Task: estimate the DFT (r2SCAN) result for R3m InGaZnO<sub>4</sub> with 11.1% of the Ga atoms replaced by Te (1.4×10²¹ cm⁻³) (crystal with Ga and Zn in separate layers, periodic array of neutral dopants, at the undoped r2SCAN lattice, lowest competing form, site symmetry 1) (remark: not checked against measurements).
Answer: energy relative to the preferred form with site symmetry m 0.28 eV, mean nearest-neighbor distance of Te 2.057 Å, shortest nearest-neighbor distance of Te 2.009 Å, longest nearest-neighbor distance of Te 2.073 Å and displacement of Te from the lattice site 0.37 Å